{"formula": "SrZnAsF", "sg": "No. 129", "case": "(100) slab, 6.1-Å-thick slab", "xc": "vdW-DF-C09", "calculated VBM–CBM gap [eV]": 0.78}
{"formula": "Sr₂AlGeBi", "sg": "No. 11", "xc": "LAK", "calculated VBM–CBM gap [eV]": 0.00}
{"formula": "calcium difluoride", "sg": "No. 136", "xc": "PBEsol+D3(BJ)", "calculated VBM–CBM gap [eV]": 6.71, "experimental value": "CaF2 (Fm-3m): band gap 12.0 eV (approximate value)"}
{"formula": "IrNiCu₂", "sg": "No. 99", "xc": "DFT-HSE06", "calculated VBM–CBM gap [eV]": 0.00}
{"formula": "Zr₂TiPt₄Si₄", "sg": "No. 71", "xc": "SCAN+rVV10", "calculated VBM–CBM gap [eV]": 0.00}
{"formula": "BeHg₄Te₅", "sg": "No. 8", "case": "(010) slab, 6.7-Å-thick slab", "xc": "DFT-HSE06", "calculated VBM–CBM gap [eV]": 1.60}
{"formula": "La₄PTe₃", "sg": "No. 12", "xc": "rMS-RPBEl", "calculated VBM–CBM gap [eV]": 0.00}
{"formula": "Sr₃SeS₂", "sg": "No. 164", "xc": "evGW@r2SCAN", "calculated VBM–CBM gap [eV]": 4.05}